Simulation summary

According to DFT (r2SCAN), PdAl6Si2 (space group P-62m) has a width of the hyperbolic region of 0.00 eV and an avg. Im ε_inter for λ from 800 to 2500 nm of 44.
At the DFT (r2SCAN) level, Y2Co2Ga (space group Immm) shows an electric field gradient V_zz at Y of 7.67 ×10²¹ V/m², a quadrupole asymmetry parameter for yttrium of 0.82, an electric field gradient V_zz at Co of -3.57 ×10²¹ V/m², a quadrupole asymmetry parameter for cobalt of 0.34, a magnitude of C_Q(Co) of 36.3 MHz and a max. NQR freq. (Co) of 7.69 MHz.
According to DFT (r2SCAN), Mg3Pd4Ga2 (space group P-3m1) has an elastic stiffness constant C11 of 189 GPa, an elastic stiffness constant C12 of 99.5 GPa, an elastic stiffness constant C13 of 64.9 GPa, an elastic stiffness constant C33 of 185 GPa, an elastic stiffness constant C44 of 29.4 GPa and an elastic stiffness constant C14 of -31.8 GPa.
According to DFT (r2SCAN), Nb4C2BiAs (space group P-6m2) has a Nb 4d PDOS per atom integrated over occupied states of 4.1, a centroid of the occupied Nb 4d PDOS (E_F = 0) of -3.45 eV, a C 2p PDOS per atom integrated over occupied states of 3.2, a centroid of the occupied C 2p PDOS (E_F = 0) of -4.62 eV, a Bi 6s PDOS per atom integrated over occupied states of 1.7 and a centroid of the occupied Bi 6s PDOS (E_F = 0) of -11.85 eV.
At the r²SCAN+rVV10 level, RbPbLaBr6 (space group P-31c) shows a distance to the convex hull of 74 meV atom⁻¹, an E_coh of 3.66 eV/atom, a calculated density of 4.17 g/cm^3 and an energy of formation including the spin-orbit interaction of -1.736 eV/atom.
According to DFT (r2SCAN), MnCo5Ga2 (space group I4/mmm) has a G-modulus of 96.6 GPa, a Young's modulus E of 248 GPa, a negative ratio of transverse to axial strain of 0.28, a calculated density of 8.74 g/cm^3, a bulk modulus B of 190 GPa and a universal elastic anisotropy index of 0.73.
According to DFT (r2SCAN), Sc2IrGe3 (space group Cm) has a density of states at the Fermi level with spin-orbit coupling of 0.50 per eV per atom.
At the r²SCAN+rVV10 level, CsRb2KCl4 (space group P2/m) shows a magnitude of C_Q(K) of 0.579 MHz and a max. NQR freq. (K) of 0.295 MHz.
At the r²SCAN shifted to the HSE06 gap level, Li3GaSiO5 (space group Pna21) shows an absorption threshold for vertical transitions at α = 1 μm⁻¹ of 6.24 eV, a calculated onset–gap separation (E_onset − E_gap) of 0.51 eV, an absorption threshold for vertical transitions at α = 10 μm⁻¹ of 6.88 eV, a linear absorption coefficient (direct transitions, 589 nm) of 0.00 per μm and a theoretical maximum power conversion efficiency of a 0.5 μm thick solar cell from direct absorption of 0.0 %.
According to r²SCAN+U, Ca2CrNbO6 (space group P21/c) has a splitting between the top valence band and the next same-spin band of 0.16 eV.
According to r²SCAN+rVV10, Rb2Pd3ThS6 (space group Fmmm) has a distance to the convex hull of 0.0 meV atom⁻¹, an E_coh of 4.55 eV/atom, a calculated density of 5.03 g/cm^3 and an energy of formation including the spin-orbit interaction of -1.230 eV/atom.
According to DFT (r2SCAN), Cu5Zn (space group P-62m) has an electronic DOS at the Fermi energy of 0.27 per eV per atom.